LaAsTe (Pnma) was studied in r2SCAN+rVV10, where its theoretical density equals 6.64 g cm⁻³, its formation energy with respect to competing phases equals -58 meV/atom and its atomisation energy per atom equals 4.79 eV per atom.
Within r²SCAN, orthorhombic TiB$_2$C$_2$ (Pnnm) is found to have a theoretical density of 4.06 g cm⁻³, an atomisation energy per atom of 6.30 eV per atom and a total DOS at the Fermi energy of 0.15 per eV per atom.
Within r2SCAN+rVV10, monoclinic Al$_2$FeNiS$_5$ (P2/m) is found to have a theoretical density of 3.61 g cm⁻³, a formation energy with respect to competing phases of 28 meV/atom and an atomisation energy per atom of 4.54 eV per atom.
Within r²SCAN, rhombohedral ThSrN$_2$ (R-3m) is found to have a theoretical density of 7.89 g cm⁻³, a formation energy with respect to competing phases of -177 meV/atom and an atomisation energy per atom of 5.86 eV per atom.